We ran r²SCAN on mawsonite (Cu₆Fe₂SnS₈) and found that its gap slope with pressure is 2.9 meV/GPa, its calculated gap slope with log volume is -0.22 eV, its calculated least direct gap slope with log volume is -0.46 eV, its log moment slope with log volume is 0.54 and its hydrostatic bulk modulus is 76.5 GPa.
When Cs₂SrV₄O₁₂ (#123) is calculated with r²SCAN, the gap slope with pressure is 10.3 meV/GPa, the calculated gap slope with log volume is -0.54 eV, the calculated least direct gap slope with log volume is -0.54 eV and the hydrostatic bulk modulus is 52.8 GPa.
When Ba₃Sr₅Ti₈O₂₄ (#123) is calculated with r²SCAN, the gap slope with pressure is 12.6 meV/GPa, the calculated gap slope with log volume is -2.35 eV and the hydrostatic bulk modulus is 186 GPa.
We ran r2SCAN+U on YFe₂O₄ (#2) and found that its gap slope with pressure is -6.5 meV/GPa, its calculated gap slope with log volume is 1.03 eV, its calculated least direct gap slope with log volume is 1.03 eV, its log moment slope with log volume is 0.09 and its hydrostatic bulk modulus is 157 GPa.
We ran r²SCAN on CaTiTeO₆ (#163) and found that its gap slope with pressure is 15.9 meV/GPa, its calculated gap slope with log volume is -1.58 eV, its calculated least direct gap slope with log volume is -1.45 eV and its hydrostatic bulk modulus is 99.5 GPa.
When 2H delafossite YCuO₂ is calculated with r²SCAN, the gap slope with pressure is 2.1 meV/GPa, the calculated gap slope with log volume is -0.26 eV, the calculated least direct gap slope with log volume is -0.15 eV and the hydrostatic bulk modulus is 124 GPa.
When LiDySe₂ (#166) is calculated with r²SCAN (remark: 4f levels left out), the gap slope with pressure is -95.0 meV/GPa, the calculated gap slope with log volume is 4.15 eV, the calculated least direct gap slope with log volume is 2.22 eV and the hydrostatic bulk modulus is 43.7 GPa.
When Sn₂WF₈ (#12) is calculated with r2SCAN+U+rVV10, the gap slope with pressure is -103 meV/GPa, the calculated gap slope with log volume is 2.14 eV, the calculated least direct gap slope with log volume is 2.14 eV, the log moment slope with log volume is 0.01 and the hydrostatic bulk modulus is 20.8 GPa.